Simulation summary

Cu (Fm-3m), substitutional-interstitial Ag-N pair (Ag on the Cu site), supercell with 108 lattice sites
functional: DFT-r2SCAN
remark: not checked against measurements; only an order of magnitude, with no vibrational entropy
log₁₀ Keq for the pairing reaction X + Y ⇌ XY at 100 °C (dilute limit, concentrations normalized per host atom): 2.3
log₁₀ Keq for the pairing reaction X + Y ⇌ XY at 400 °C (dilute limit, concentrations normalized per host atom): 1.9

CuAl2 (I4/mcm), pair of substitutional titanium atoms on the Al sublattice, structure: θ phase, supercell size: 96 sites
functional: DFT-r2SCAN
remark: not checked against measurements; may not be converged with the k-mesh; only an order of magnitude, with no vibrational entropy
log₁₀ Keq for the pairing reaction X + Y ⇌ XY at 100 °C (dilute limit, concentrations normalized per host atom): 2.2
log₁₀ Keq for the pairing reaction X + Y ⇌ XY at 400 °C (dilute limit, concentrations normalized per host atom): 1.5

Al (Fm-3m), Cu-N pair (Cu on Al's site and interstitial N), 108-site supercell
functional: RPBE on rescaled r2SCAN geometries
remark: not checked against measurements; takes r2SCAN's k-mesh correction, which is too large for this functional; may not be converged with the k-mesh; only an order of magnitude, with no vibrational entropy
log₁₀ Keq for the pairing reaction X + Y ⇌ XY at 100 °C (dilute limit, concentrations normalized per host atom): 1.8
log₁₀ Keq for the pairing reaction X + Y ⇌ XY at 400 °C (dilute limit, concentrations normalized per host atom): 1.6

Ir (Fm-3m), pair formed by an off-center O_Ir substitutional defect and an interstitial N atom, supercell with 108 lattice sites
functional: DFT-r2SCAN
remark: not checked against measurements; may include binding to the vacancy beside O; the interaction reaches far, so further shells and periodic images may matter; only an order of magnitude, with no vibrational entropy
log₁₀ Keq for the pairing reaction X + Y ⇌ XY at 100 °C (dilute limit, concentrations normalized per host atom): 11.0
log₁₀ Keq for the pairing reaction X + Y ⇌ XY at 400 °C (dilute limit, concentrations normalized per host atom): 6.2

Ru (P63/mmc), pair of substitutional aluminum atoms on the Ru sublattice, supercell with 96 lattice sites
functional: PBEsol on rescaled r2SCAN geometries
remark: not checked against measurements; the interaction reaches far, so further shells and periodic images may matter; only an order of magnitude, with no vibrational entropy
log₁₀ Keq for the pairing reaction X + Y ⇌ XY at 100 °C (dilute limit, concentrations normalized per host atom): 2.3
log₁₀ Keq for the pairing reaction X + Y ⇌ XY at 400 °C (dilute limit, concentrations normalized per host atom): 1.7